Computed values

1. Sn3In3La2 (P4mm): DFT (r2SCAN) density ρ 7.38 g/cm³, energy relative to the most stable decomposition products 2 meV/atom, cohesive energy 3.70 eV per atom, total density of states (TDOS) at EF 0.52 per eV per atom